Crystal, Symmetry, Case, Method, Remark, Result
molybdenum, Im-3m, "freestanding 1.18 nm (111) film, 13 atomic layers", r2SCAN, this method missed its lab check on elements' work functions, work function 3.90 eV
amorphous ternary oxide containing gallium and zinc in a mole ratio of 1 to 2, -, "O atom (bonded to 2 Ga; to 2 Ga and 1 Zn without the defect; 1.43 Å from the defect) at interstitial H (charge -1; as a hydroxyl; nearest metals Zn at 2.3 Å, Zn at 2.4 Å, Ga at 2.6 Å, Ga at 2.6 Å and Ga at 2.9 Å)", r2SCAN, "not checked against measurements; a learned potential made the glass; metals trap two of the electrons, and in HSE06 such forms are almost never as stable as charge +1; without the cell's charged background, about 0.2 eV higher per unit of positive charge; with the core hole its sign may differ", initial-state O 1s binding-energy shift (relative to its element's mean in the defect-free film) -0.54 eV; initial-state O 1s binding-energy shift (relative to the same atom without the defect) -0.93 eV
the gas-phase reaction Si(CH3)3(N(CH3)2) + SiH(OSiH3)3 → Si(CH3)3(Si(OSiH3)3) + HN(CH3)2, -, second reactant: a molecular model of a hydride; surface modeled: silica, transition-state theory with Eckart tunneling on r²SCAN-D4//ωB97X-D3(BJ), not checked against measurements, "log10 of the rate constant in cm³ molecule⁻¹ s⁻¹ (100 °C, high-pressure limit) -42.4; log10 of the rate constant in cm³ molecule⁻¹ s⁻¹ (200 °C, high-pressure limit) -36.9; log10 of the rate constant in cm³ molecule⁻¹ s⁻¹ (300 °C, high-pressure limit) -33.3; log10 of the rate constant in cm³ molecule⁻¹ s⁻¹ (400 °C, high-pressure limit) -30.7"
amorphous SiO2 with 4.1 OH per nm², -, "reaction O-H* + Hf(NMe2)4 → O-Hf(NMe2)3* + HNMe2 (Hf(NMe2)4 = tetrakis(dimethylamido)hafnium) at a full inhibitor layer of butanoic acid (bound by nPrCOOH + OH* → C4H7O2* + H2O; 3.4 per nm²), less one molecule per cell,, 1.45 nm² cell", HSE06-D3(BJ)//r²SCAN+rVV10, "not checked against measurements; from a constrained structure, not a true saddle; one patch of a glass that a learned potential made; the slab has a lower form; the true top may be higher", transition-state energy (relative to the separated reactants) -0.73 eV; activation barrier (from the adsorbed state) 0.19 eV
gas-phase reaction BCl2(NHMe) → BHCl2 + HN=CH2, -, -, r²SCAN-D4//PBE0-D3(BJ), not checked against measurements, activation enthalpy at 298 K (one step) 266.7 kJ/mol
gaseous AlMe3(NHMe2), -, name: (dimethylamine)trimethylaluminium, ωB97X-D3(BJ), -, Al-C distance (center to ligand) 1.982 Å; Al-N distance 2.068 Å; smallest C-Al-C angle 115 degrees; largest C-Al-C angle 117 degrees; smallest C-Al-N angle 100 degrees; largest C-Al-N angle 103 degrees
amorphous Al2O3 with 7.2 OH/nm², -, "reaction C2H5S* + H* → EtSH at a full inhibitor layer of ethanethiol (bound by EtSH + OH* → C2H5S* + H2O; 4.5 per nm²), 1.11 nm² cell", transition-state theory on optB88-vdW//r²SCAN+rVV10, r2SCAN+rVV10 missed its lab check on layers' densities and losses; one patch of a glass that a learned potential made; the slab has a lower form; with estimated vibrations, Arrhenius activation energy of desorption of the gaseous product (250 °C) 1.14 eV; log10 of the rate constant of desorption of the gaseous product in s⁻¹ (250 °C) 6.3
"the third intermediate in the aqueous cleavage of the Si-O bond of SiH-O at a corner of the cage Si4O6, whose other corners bear H (a cluster model of hydrogen silsesquioxane) by water (helped by H3PO4)", -, "3 further explicit waters, etchant at 1 mol/L, associative path; at this point: adduct", B3LYP-D4/C-PCM, -, Si-O distance (bond to the leaving group) 1.712 Å
cobalt monosilicide, P213, Re substitutional on Co (Re_Co), PBEsol, not checked against measurements; it's magnetic in only some functionals, "formation energy relative to that of Re's most stable site (extreme Co-rich limit, where a native defect costs no energy) 0.81 eV; formation energy relative to that of Re's most stable site (extreme Si-rich limit, where a native defect costs no energy) 0.00 eV; formation energy relative to that of Re's most stable site (chemical potentials midway between their two extremes) 0.00 eV"
amorphous MgSiO3, -, "reaction Mg-O + H2O → Mg-OH + H-O of one molecule with one Mg-O bond, at one 3.04 Å bond picked as typical, with the attacked Mg bonded to 5 O, and the leaving O to 2 Si at angles of 77° and 149° to the bond", PBE0-D3(BJ) on r²SCAN+rVV10 geometries, a learned potential made the glass; the attacked bond doesn't fully break, theoretical gap of the cell at Γ (at the transition state) 6.14 eV; theoretical gap of the cell at Γ (in the product) 6.10 eV
"O vacancy with one H inside, in amorphous GaZnO (cation ratio Ga:Zn = 5:1)", -, "charge 0, with H bonded to Ga at 1.57 Å, Ga at 2.08 Å, and 2.52 Å from the nearest O", r2SCAN, a learned potential made the glass, Bader charge of H -0.41 e
Sc in place of one Co atom 3.8 Å below the Si-terminated CoSi2(111) surface, -, Sc relaxes off the site, BEEF-vdW on rescaled rev-vdW-DF2 geometries, the same calculation in rev-vdW-DF2 missed its lab check on pure metals; the thin clean slab is slightly more stable with its upper planes slid; a host atom moved far off its site, "substitution energy (Sc taken from solid Sc, Co returned to ferromagnetic solid Co) 1.74 eV"